Simulation summary

Within DFT-r2SCAN, the (210) surface of TaNb6In (Pm-3) is found to have a surface formation energy of 2.4 J/m2.

Within DFT-r2SCAN, the Ca1 Cu2 Mg2 (110) surface (Cmmm) is found to have a surface formation energy of 0.8 J/m2.

the Ga1 N3 Zr6 (100) surface (P2₁/m) was studied in DFT (LDA), where its surface formation energy equals 1.9 J/m2.

Within DFT-r2SCAN, the As2 Ba3 Pd1 (0001) surface (R3̄m) is found to have a surface formation energy of 0.5 J/m2.